Task: estimate the ωB97M(2)//PBE0-D3(BJ) result for the gas-phase reaction Si(OH)2 → Si(OH) + OH (remark: not checked against measurements).
Answer: bond dissociation enthalpy at 298 K 529.7 kJ/mol

Q: What does optB88-vdW//rev-vdW-DF2 give for CHNH₂* → CHNH* + H* on Ni(111) (remark: the same calculation in rev-vdW-DF2 missed its lab check)?
A: The activation barrier from the adsorbed reactant is 0.94 eV.

Task: estimate the r2SCAN result for N replacing O in low quartz (O₂Si) (lowest formation energy configuration for each q) (remark: the supercell may bias an open shell's anisotropy; not checked against measurements).
Answer: lowest principal value of the elastic dipole (positive if it expands the crystal) (charge +1, Fermi level at the valence band top) -0.7 eV, middle principal value of the elastic dipole (positive if it expands the crystal) (charge +1, Fermi level at the valence band top) 1.5 eV and highest principal value of the elastic dipole (positive if it expands the crystal) (charge +1, Fermi level at the valence band top) 1.9 eV

Task: estimate the LAK result for AsTi in P6₃/mmc (DFT-r2SCAN optimised crystal structure).
Answer: product ρλ of resistivity and mean free path (constant mean free path, along a) 21.1 ×10⁻¹⁶ Ω m², product ρλ of resistivity and mean free path (constant mean free path, along c) 32.9 ×10⁻¹⁶ Ω m² and product ρλ of resistivity and mean free path (constant mean free path, from the conductivity's mean over directions) 24.0 ×10⁻¹⁶ Ω m²

Q: What does r²SCAN+rVV10 give for the ligand transfer O* + Hacac → O-H* + acac*, which hands acac to a top Al atom (originally bonded to 3 O) on bare amorphous Al2O3 (1.11 nm² cell) (remark: one patch of a glass that a learned potential made)?
A: The zero-point correction to the adsorption energy before reaction is 0.07 eV and the zero-point correction to the reaction energy (from the separated reactants to the product) is 0.08 eV.

Task: estimate the r²SCAN+rVV10 on rev-vdW-DF2 geometries result for an ordered monolayer of the carboxylic acid C13H26O2 (R-COOH → RCOO* + ½ H2, R = dodecyl) on adsorbate-free Ru(0001) surface (remark: not checked against measurements; a small difference, which magnifies errors).
Answer: reaction energy per added molecule (on going from 3.97 to 4.54 per nm², negative if favourable) -3.5 eV and reaction energy per added molecule (on going from 4.54 to 5.29 per nm², negative if favourable) -1.3 eV

Task: estimate the r²SCAN with HSE06 band edges result for a Cr interstitial defect in BN in F4̄3m (under the most favourable growth conditions for the dopant, Δμ_Cr = 0 eV relative to the elemental phase) (remark: a lower state may be missing; an unsure finite-size correction; not checked against measurements).
Answer: formation energy with Fermi level at valence band top (charge +3) 8.52 eV and formation energy with Fermi level at valence band top (charge +2) 8.82 eV

Q: What does r2SCAN give for one added water molecule (whole or as two hydroxyls) in amorphous In-Ga-Zn oxide (In:Ga:Zn = 10:1:1) (charge 0, as two hydroxyls, with O bonded to In at 2.26 Å, In at 2.32 Å, In at 2.33 Å, and O bonded to In at 2.15 Å, In at 2.18 Å) (remark: a learned potential made the glass)?
A: The highest harmonic wavenumber of the defect's atoms, with the host held is 3593 cm-1 and the mean Bader charge of that O is -1.29 e.

Task: estimate the r²SCAN with a full core hole result for the mean spectrum of 8 random O atoms in amorphous indium gallium zinc oxide with an atomic ratio of In:Ga:Zn = 2:2:1 (pristine, quenched model 4, 1 eV broadening, energies calibrated against the measured ZnO peak) (remark: not checked against measurements; a learned potential made the glass).
Answer: peak cross-section of the O K-edge absorption (the only peak) 0.97 Mb

Q: What does r²SCAN+rVV10 give for single Mn adatom on a free-standing pristine 1H-MoSe₂ monolayer (adatom at its binding site)?
A: The Bader charge of Mn is 0.70 e, the Hirshfeld moment of Mn is 5.31 μB, the net spin moment is 5 μB and the shortest Mn-Se distance is 2.61 Å.

Q: What does r²SCAN+rVV10 give for the reaction HfCl4 → HfCl3* + Cl* at a full inhibitor layer of ethanol (bound by EtOH + OH* → C2H5O* + H2O; 5.6 per nm²), less one molecule per cell, on Cu₂O(100) surface bearing 5.6 bridging OH groups per nm², representing the native oxide of copper (1.43 nm² of surface per supercell) (remark: not checked against measurements; a product has no bond to the surface, and might desorb)?
A: The reaction energy (from the separated reactants to the adsorbed products) is -1.60 eV.

Task: estimate the r²SCAN+rVV10 result for a free-standing (010) film of 6 cation layers cut from polar orthorhombic (Pca21) ZrO2 (polar axis c, with 1 H2O taken up on each face per 27 Å² cell) (remark: not checked against measurements).
Answer: effective coordination number in cation layer 1 (counted from the surface, mean of both faces) 6.0, effective coordination number in cation layer 2 (counted from the surface, mean of both faces) 6.8 and effective coordination number in cation layer 3 (counted from the surface, mean of both faces) 6.8

Q: What does r2SCAN give for an In atom (bonded to 6 O; 3.84 Å from the defect) at an O vacancy holding one H (charge +1; as H on metal; the missing O was bonded to 2 In, 1 Ga and 1 Zn; nearest metals Ga at 1.8 Å, Zn at 2.0 Å, In at 2.5 Å, In at 3.1 Å and In at 3.7 Å) in InGaZnO₄ (amorphous, low density, 5.24 g/cm³) (remark: not checked against measurements; a learned potential made the glass; without the cell's charged background, about 0.2 eV higher per unit of positive charge; with the core hole its sign may differ)?
A: The initial-state In 1s binding-energy shift (relative to its element's mean in the defect-free film) is 0.18 eV and the initial-state In 1s binding-energy shift (relative to the same atom without the defect) is 0.24 eV.

Q: What does r²SCAN + Boltzmann transport give for Mo/Si-terminated A15 Mo3Si(100) under a thin melt-quenched SiO2 layer (layer of 38 atoms per nm², mean of 2 samples, 95 Å² surface cell) (remark: this method missed its lab check on pure metals; a learned potential made the layer)?
A: The diffuseness 1 - p of electron scattering (share of drift momentum lost, 0 if specular) is 0.521, the added resistivity times thickness per surface of a thick film (averaged over current directions) is 10.40 μΩ cm nm, the added resistivity times thickness per surface of a thick film (current along the less resistive of two perpendicular surface axes) is 10.09 μΩ cm nm and the added resistivity times thickness per surface of a thick film (current along the more resistive of two perpendicular surface axes) is 10.72 μΩ cm nm.

Q: What does r²SCAN+rVV10 give for the etch step (*Si)2(*SiH)Ge(OH) + H2O(g) → (*Si)2Ge(OH)2 + *SiH2 (H2O breaking the Ge-Si dimer bond) on H-covered Si₀.₅Ge₀.₅(100) surface (2×1, 1 H on each dimer atom) (Ge site with initial bond lengths Ge-O 1.81 Å and Ge-Si 2.40, 2.42, 2.46 Å, breaking the 2.46 Å bond, 1.22 nm² cell) (remark: one random arrangement of the alloy)?
A: The length of the new Ge-O bond in the product is 1.80 Å and the length of the new Si-H bond in the product is 1.48 Å.

Task: estimate the rev-vdW-DF2 result for the reaction CH3C(CH)OH* → CH3C(CH)O* + H* on Ir(111) (remark: this method missed its lab check).
Answer: activation barrier from the adsorbed reactant 0.54 eV